Simulation summary

La1 Pd1 Sn1 in No. 194 / DFT (PBEsol) / θ$_D$^el: 222.6 K
NaCu3Se2 in P-3m1 / DFT (PBEsol) / θ$_D$^el: 202.1 K
Ga2S2Se in Imm2 / DFT (PBEsol) / θ$_D$^el: 271.7 K
Sc4GeO8 in C2/m / rigid-ion Morse (force field) / θ$_D$^el: 556.3 K
B2 Co1 Mn3 in No. 42 / SevenNet-0 (machine-learned potential) / θ$_D$^el: 554.5 K
Be1 Os1 Si1 in No. 107 / DFT (PBEsol) / θ$_D$^el: 622.9 K
Al3 Mg1 Zn2 in No. 65 / hybrid DFT (HSE06) / θ$_D$^el: 333.8 K
Au1 Bi1 O8 W2 in No. 2 / DFT (PBEsol) / θ$_D$^el: 292.1 K
Au1 In1 Sn1 in No. 186 / PET-OMAD-S (machine-learned potential) / θ$_D$^el: 132.2 K
Y1 Zn2 Zr1 in No. 123 / hybrid DFT (HSE06) / θ$_D$^el: 325.8 K
Hf1 P2 Sc1 in No. 123 / BEEF-vdW / θ$_D$^el: 435.1 K
Br6 In2 K1 Y1 in No. 146 / DFT (PBEsol) / θ$_D$^el: 90.79 K
F6 Hg1 Zr1 in No. 148 / DFT (r2SCAN) (remark: doubtful: it relaxed to a cell whose proportions differ from the given one's by over 8%) / θ$_D$^el: 170.9 K
P1 Rb1 Zn1 in No. 187 / DFT (PBEsol) / θ$_D$^el: 293.3 K
Al1 As2 Ga2 Sb1 in No. 21 / PET-MAD-S 1.6 (machine-learned potential) / θ$_D$^el: 244.6 K
Bi1 I6 In1 Rb2 in No. 146 / hybrid DFT (HSE06) / θ$_D$^el: 89.27 K
Al1 Cu4 Ti1 in No. 65 / HSEsol / θ$_D$^el: 412.2 K
Al1 Ba2 Ca1 in No. 123 / DFT (PBEsol) / θ$_D$^el: 170.6 K
Al2 Cu1 Ga1 Ge2 Sc3 in No. 38 / DFT (PBEsol) / θ$_D$^el: 445.4 K
La4BiAsSb2 in P2/m / DFT (PBEsol) / θ$_D$^el: 224.5 K
Ca1 La1 S2 in No. 123 / DFT (PBEsol) / θ$_D$^el: 366.7 K
As3 Sb1 Y4 in No. 65 / DFT (PBEsol) / θ$_D$^el: 325.4 K
Li2 Mn1 Se4 Sn1 in No. 82 / DFT (PBEsol) / θ$_D$^el: 189.2 K
Al1 Ga1 La1 Pd1 in No. 160 / DFT (PBEsol) / θ$_D$^el: 296.2 K
ScCuCoGa in F-43m / DFT (PBEsol) / θ$_D$^el: 361.2 K
B27 hafnium monoboride / DFT (r2SCAN) / θ$_D$^el: 532.2 K
Hf1 In3 N3 Zr5 in No. 8 / DFT (PBEsol) / θ$_D$^el: 415.2 K
BaTiAsPS8 in P3 / PET-OMAD-S+D3(BJ) (machine-learned potential) / θ$_D$^el: 342.9 K
Sc1 Sr1 Te3 in No. 12 / DFT (PBEsol) / θ$_D$^el: 165.6 K
H6 La1 Rh1 in No. 166 / hybrid DFT (HSE06) / θ$_D$^el: 454.0 K
In2 N6 Sc3 Y1 in No. 156 / DFT (PBEsol) / θ$_D$^el: 645.6 K
C1 Ge1 W2 in No. 160 / DFT (PBEsol) / θ$_D$^el: 320.7 K